Computed values

1. HgPO3Br (#4): hybrid DFT (HSE06) theoretical direct gap Eg^dir 3.61 eV
2. zirconium oxysulfide (#198): DFT (r2SCAN) theoretical direct gap Eg^dir 3.49 eV